First-principles data

formula, symmetry, method, net magnetization [μB/atom]
Cd1 Ga1 S1 Sb1, R3m, r²SCAN+rVV10, 0.00
Al1 Cu3 In2, P6/mmm, PBEsol, 0.00
Fe3 Pd1, Fm-3m, PBE, 2.19
Ta1 Zn3, Pm-3m, r2SCAN, 0.00
Ba1 Mg4 Sb2 Te2, R-3m, rev-vdW-DF2, 0.00
As1 I1 Mg2, R-3m, r²SCAN+rVV10, 0.00
Cu1 P3 Si2, Imm2, r2SCAN, 0.00
PbGeF6, R-3m, r2SCAN, 0.00
Cs2 Hf1 Te3, Cmcm, r²SCAN+rVV10, 0.00
Al4 C7 Si4, R-3m, r²SCAN+rVV10, 0.00
Ge2 S7 Sr7 Te2, Pmn21, r2SCAN, 0.00
Bi2CdPdO6, R3, vdW-DF3-opt2, 0.00
LiAl7, Fm-3m, r2SCAN, 0.00
Ac1 Cr1 O3, Pm-3m, r²SCAN+rVV10, 0.00
Cd2 Cs1, Cmcm, r2SCAN, 0.00
SrPaN2, P63/mmc, PBEsol, 0.00